{"compound": "S-substituted polar orthorhombic Hf0.5Zr0.5O2 (Pca2_1) with S on 1.56% of the anion sites", "system": "stress-free, Hf16Zr16O63S SQS supercell, one configuration", "method": "HSE06 hybrid DFT", "remark": "not checked against measurements", "tr(ε_∞)/3": 4.64}
{"compound": "step H2O* + F* → HF* + OH* on the η2-CuAl(001) surface terminated by Al/Cu (setting b < c < a)", "method": "RPBE//rev-vdW-DF2", "remark": "not checked against measurements", "energy change of the surface reaction, each species adsorbed on its own [eV]": 0.91}
{"compound": "the reaction Co(CO)* → Co* + CO* on Co(0001)", "method": "harmonic transition-state theory on optB88-vdW//rev-vdW-DF2", "remark": "the same calculation in rev-vdW-DF2 missed its lab check on barriers; a ligand is bound by another atom than usual", "log10 k_fwd (s⁻¹) at 200 °C": 12.1, "log10 k_fwd (s⁻¹) at 300 °C": 12.2, "log10 k_fwd (s⁻¹) at 400 °C": 12.3}
{"compound": "a-InGaZnO (In:Ga:Zn = 3:2:1)", "system": "12 O atoms (those within 4 Å of the defect) at an O vacancy holding one H (charge +1; as H on metal; the missing O was bonded to 1 In, 1 Ga and 1 Zn; nearest metals Ga at 1.8 Å, Zn at 1.9 Å, In at 2.3 Å, Ga at 3.2 Å and Ga at 3.5 Å)", "method": "r2SCAN meta-GGA", "remark": "not checked against measurements; a learned potential made the glass; without the cell's charged background, about 0.2 eV higher per unit of positive charge", "initial-state contribution to the mean oxygen 1s binding-energy shift from the same atoms in the absence of the defect [eV]": 0.14}
{"compound": "a 4-atom Bi cluster on Rh(111)", "system": "unreacted with the surface", "method": "r2SCAN+rVV10", "remark": "this method missed its lab check; a larger cell may hold a lower, longer shape; the program warned about an electronic state; the slab's magnetism may be an artefact", "energy difference between heaped or upright and flat-lying structures (former minus latter) [eV]": 3.58}
{"compound": "AlN (aluminum nitride)", "system": "germanium substituting for aluminum complexed with magnesium substituting for aluminum, charge 0, atom: N with 1 Ge at 1.83 Å, 2 Al at 1.88 to 1.89 Å and 1 Mg at 2.05 Å, 1.8 Å from the defect", "method": "PBEsol ΔSCF on r2SCAN geometries", "remark": "such values missed their lab check", "N 1s core-level binding energy shift from the defect-free crystal [eV]": 0.18}
{"compound": "rock salt PbS", "system": "aluminum substituting for lead", "method": "DD-RSH-CAM", "remark": "this method missed its lab check", "max. stable charge state q [e]": 1, "lower limit of the stable charge states [e]": 0.00}
{"compound": "amorphous gallium zinc oxide with an atomic Ga:Zn ratio of 5:1", "system": "O atom (neighbours Ga at 1.79 Å (which has 3 O), Ga at 1.92 Å (5 O), Ga at 2.02 Å (5 O); 3.16 Å from the defect) at an O vacancy with one H 2.2 Å away (charge 0; as H on metal; the missing O was bonded to 2 Ga and 1 Zn; the metals nearest to the vacant site are Ga at 1.8 Å, Ga at 2.0 Å, Zn at 2.4 Å, Ga at 3.1 Å and Ga at 3.1 Å)", "method": "LAK on r2SCAN geometries", "remark": "not checked against measurements; a learned potential made the glass; this form is never the stable one in HSE06", "contact hyperfine parameter for O-17 [MHz]": -39.1, "principal value of A(¹⁷O) with the smallest magnitude [MHz]": -23.0, "¹⁷O hyperfine principal value (intermediate in magnitude) [MHz]": -23.5, "¹⁷O hyperfine coupling A_zz (largest-magnitude principal value) [MHz]": -70.9}
{"compound": "amorphous indium zinc oxide with an atomic In:Zn ratio of 1:2", "system": "O atom (bonded to 1 In and 3 Zn; 3.04 Å from the defect) at an O vacancy holding one H (charge -1; as H on metal; the missing O was bonded to 4 Zn; nearest metals Zn at 1.6 Å, Zn at 1.6 Å, Zn at 1.8 Å, Zn at 2.1 Å and Zn at 3.3 Å)", "method": "r2SCAN meta-GGA", "remark": "such values missed their lab check; a learned potential made the glass; it may ionize in a larger cell; metals trap two of the electrons, and in HSE06 such forms are almost never as stable as charge +1", "C_Q (e²qQ/h) of ¹⁷O [MHz]": 1.79, "quadrupole asymmetry parameter η": 0.60}
{"compound": "reaction Ir(MeCp)(chd)* → Ir(chd)* + (MeCp)* on Ir(211) precovered with 5.5 H per nm²", "system": "1.82 nm² cell, chd: 1,3-cyclohexadiene", "method": "r2SCAN+rVV10//rev-vdW-DF2", "remark": "the same calculation in rev-vdW-DF2 missed its lab check on clean surfaces' barriers; an adsorbate's ring lies on the surface, and has nearly left its metal", "reaction barrier measured from the adsorbed reactant [eV]": 0.12}
{"compound": "OH⁻-mediated Zr–O bond cleavage in the Zr(OSiH3)2(OH)-OSiH3 cluster model of zirconium silicate in aqueous solution", "system": "hydrolytic pathway, 1 M etchant, 3 added explicit waters", "method": "PBE0-D3(BJ)/SMD//B3LYP-D4", "remark": "this method missed its lab check; the vibrations don't confirm a saddle; the metal has fewer neighbors than in many solids, so may react far more easily than its film; the metal may hold too few waters; ωB97M-V's barriers on metals are below measured ones; forms with a further bridge, which can be much lower, were left out", "Gibbs free energy barrier at 25 °C (largest rise from the reactants or any preceding minimum) [kJ mol⁻¹]": 46.7, "per-bond log10 TST rate (rate in s⁻¹) for 1 M etchant at T = 25 °C": 4.6}
{"compound": "an isolated pair of neutral Re and Os atoms", "system": "lowest electronic state found, relative to the separate atoms", "method": "scalar-relativistic PBE0", "remark": "not checked against measurements", "E_int at R = 0.45 Å [eV]": 7501.1, "E_int at R = 0.5 Å [eV]": 5274.8, "E_int at R = 0.6 Å [eV]": 2658.4, "E_int at R = 0.7 Å [eV]": 1445.8, "E_int at R = 0.8 Å [eV]": 821.1, "E_int at R = 0.9 Å [eV]": 478.2}